According to scalar-relativistic PBE0, a free pair of neutral niobium and lutetium atoms (lowest-energy state found, with respect to the isolated atoms) (remark: not checked against measurements) has a pair potential V(r) at r = 1.4 Å of 31.50 eV, a pair potential V(r) at r = 1.5 Å of 18.89 eV, a pair potential V(r) at r = 1.6 Å of 10.89 eV, a pair potential V(r) at r = 1.8 Å of 2.965 eV, a pair potential V(r) at r = 2 Å of -0.077 eV and a pair potential V(r) at r = 2.2 Å of -1.162 eV.

At the scalar-relativistic LDA level, a free pair of neutral bromine and gold atoms (lowest-energy state found, with respect to the isolated atoms) (remark: not checked against measurements) shows a pair potential V(r) at r = 0.8 Å of 593.9 eV, a pair potential V(r) at r = 0.9 Å of 362.5 eV, a pair potential V(r) at r = 1 Å of 222.2 eV, a pair potential V(r) at r = 1.1 Å of 137.1 eV, a pair potential V(r) at r = 1.2 Å of 85.02 eV and a pair potential V(r) at r = 1.3 Å of 52.54 eV.

At the scalar-relativistic LDA level, a free pair of neutral scandium and rubidium atoms (lowest-energy state found, with respect to the isolated atoms) (remark: not checked against measurements) shows a pair potential V(r) at r = 2 Å of 2.759 eV, a pair potential V(r) at r = 2.2 Å of 1.095 eV, a pair potential V(r) at r = 2.4 Å of 0.295 eV, a pair potential V(r) at r = 2.6 Å of -0.134 eV, a pair potential V(r) at r = 2.8 Å of -0.384 eV and a pair potential V(r) at r = 3 Å of -0.518 eV.

According to scalar-relativistic CCSD(T), a free pair of neutral antimony and osmium atoms (lowest-energy state found, with respect to the isolated atoms) (remark: not checked against measurements) has a pair potential V(r) at r = 0.45 Å of 5848.7 eV and a pair potential V(r) at r = 1 Å of 304.9 eV.

According to scalar-relativistic CCSD(T), a free pair of neutral rhodium and iridium atoms (lowest-energy state found, with respect to the isolated atoms) (remark: not checked against measurements) has a pair potential V(r) at r = 0.4 Å of 7812.6 eV and a pair potential V(r) at r = 1 Å of 245.8 eV.

According to scalar-relativistic CCSD(T), a free pair of neutral nitrogen and aluminum atoms (lowest-energy state found, with respect to the isolated atoms) (remark: not checked against measurements) has a pair potential V(r) at r = 0.07 Å of 11772.5 eV, a pair potential V(r) at r = 0.1 Å of 6984.2 eV, a pair potential V(r) at r = 0.125 Å of 4904.3 eV, a pair potential V(r) at r = 0.15 Å of 3622.5 eV, a pair potential V(r) at r = 0.2 Å of 2196.3 eV and a pair potential V(r) at r = 0.25 Å of 1443.2 eV.

According to scalar-relativistic r2SCAN, an isolated pair of neutral Sr and Hf atoms (lowest electronic state found, relative to the separate atoms) (remark: not checked against measurements) has a pair potential V(r) at r = 0.35 Å of 9277.3 eV, a pair potential V(r) at r = 0.4 Å of 6349.1 eV, a pair potential V(r) at r = 0.45 Å of 4478.1 eV, a pair potential V(r) at r = 0.5 Å of 3200.7 eV, a pair potential V(r) at r = 0.6 Å of 1671.7 eV and a pair potential V(r) at r = 0.7 Å of 942.6 eV.

At the scalar-relativistic Hartree-Fock level, a free pair of neutral titanium and technetium atoms (lowest-energy state found, with respect to the isolated atoms) (remark: not checked against measurements) shows a pair potential V(r) at r = 0.25 Å of 9798.4 eV, a pair potential V(r) at r = 0.3 Å of 6539.0 eV, a pair potential V(r) at r = 0.35 Å of 4379.9 eV, a pair potential V(r) at r = 0.4 Å of 3044.7 eV, a pair potential V(r) at r = 0.45 Å of 2191.3 eV and a pair potential V(r) at r = 0.5 Å of 1612.6 eV.

According to scalar-relativistic r2SCAN, a free pair of neutral arsenic and mercury atoms (lowest-energy state found, with respect to the isolated atoms) (remark: not checked against measurements) has a pair potential V(r) at r = 2.4 Å of 0.123 eV, a pair potential V(r) at r = 2.6 Å of -0.119 eV and a pair potential V(r) at r = 2.8 Å of -0.168 eV.

According to scalar-relativistic CCSD(T), a free pair of neutral chlorine and zinc atoms (lowest-energy state found, with respect to the isolated atoms) (remark: not checked against measurements) has a pair potential V(r) at r = 0.2 Å of 9616.1 eV, a pair potential V(r) at r = 0.25 Å of 5981.7 eV, a pair potential V(r) at r = 0.3 Å of 3858.1 eV, a pair potential V(r) at r = 0.35 Å of 2592.6 eV, a pair potential V(r) at r = 0.4 Å of 1819.0 eV and a pair potential V(r) at r = 0.45 Å of 1326.7 eV.

According to scalar-relativistic Hartree-Fock, a free pair of neutral chromium and bismuth atoms (lowest-energy state found, with respect to the isolated atoms) (remark: not checked against measurements; lacks spin-orbit coupling, which matters here) has a pair potential V(r) at r = 1.1 Å of 141.0 eV, a pair potential V(r) at r = 1.2 Å of 95.52 eV, a pair potential V(r) at r = 1.3 Å of 64.39 eV, a pair potential V(r) at r = 1.4 Å of 43.78 eV, a pair potential V(r) at r = 1.5 Å of 29.93 eV and a pair potential V(r) at r = 1.6 Å of 20.69 eV.

According to scalar-relativistic PBE0, a free pair of neutral manganese and tantalum atoms (lowest-energy state found, with respect to the isolated atoms) (remark: not checked against measurements) has a pair potential V(r) at r = 0.7 Å of 661.5 eV, a pair potential V(r) at r = 0.8 Å of 365.6 eV and a pair potential V(r) at r = 0.9 Å of 206.7 eV.

At the scalar-relativistic ωB97M-V level, a free pair of neutral tellurium and cesium atoms (lowest-energy state found, with respect to the isolated atoms) (remark: not checked against measurements) shows a pair potential V(r) at r = 0.8 Å of 806.2 eV, a pair potential V(r) at r = 0.9 Å of 519.5 eV, a pair potential V(r) at r = 1 Å of 339.8 eV, a pair potential V(r) at r = 1.1 Å of 228.9 eV, a pair potential V(r) at r = 1.2 Å of 158.2 eV and a pair potential V(r) at r = 1.3 Å of 111.4 eV.

According to scalar-relativistic ωB97M-V, a free pair of neutral cadmium and osmium atoms (lowest-energy state found, with respect to the isolated atoms) (remark: not checked against measurements; lacks spin-orbit coupling, which matters here) has a pair potential V(r) at r = 1.8 Å of 9.877 eV, a pair potential V(r) at r = 2 Å of 3.987 eV, a pair potential V(r) at r = 2.2 Å of 1.405 eV, a pair potential V(r) at r = 2.4 Å of 0.295 eV and a pair potential V(r) at r = 2.6 Å of -0.095 eV.

At the scalar-relativistic CCSD(T) level, a free pair of neutral cobalt and iridium atoms (lowest-energy state found, with respect to the isolated atoms) (remark: not checked against measurements) shows a pair potential V(r) at r = 0.35 Å of 7428.2 eV and a pair potential V(r) at r = 0.9 Å of 238.2 eV.

At the scalar-relativistic ωB97M-V level, a free pair of neutral chlorine and silver atoms (lowest-energy state found, with respect to the isolated atoms) (remark: not checked against measurements) shows a pair potential V(r) at r = 0.6 Å of 840.0 eV, a pair potential V(r) at r = 0.7 Å of 507.4 eV, a pair potential V(r) at r = 0.8 Å of 299.7 eV, a pair potential V(r) at r = 0.9 Å of 179.6 eV, a pair potential V(r) at r = 1 Å of 110.7 eV and a pair potential V(r) at r = 1.1 Å of 69.97 eV.